BaMgCdAs2 (#129) by HSE06+D3 => calculated least direct gap 1.03 eV, calculated band gap with spin-orbit coupling 0.89 eV, density 5.75 g/cm³, energy above competing phases 35 meV/atom
SnWO4 (C2/c) by HSE06 => calculated least direct gap 3.49 eV, calculated band gap with spin-orbit coupling 3.40 eV; vs observed: SnWO4 (β, P213): optical gap 2.91 eV (powder, microcubes); SnWO4 (β, cubic, P213): band gap 2.6 eV
HfOS (Pnma) by HSE06 => calculated least direct gap 3.43 eV
AlCl3 (#70) by HSE06 => calculated least direct gap 6.53 eV
PbMgSc4S8 (F-43m) by HSE06 => calculated least direct gap 1.92 eV, density 3.41 g/cm³, energy above competing phases 48 meV/atom
ScPSe4 (P21) by HSE06 => calculated least direct gap 2.14 eV, density 3.77 g/cm³, energy above competing phases 7 meV/atom
jadeite (NaAlSi2O6) (C2/c) by HSE06 => calculated least direct gap 7.43 eV
GeSeS (Pmm2) by HSE06 => calculated least direct gap 0.91 eV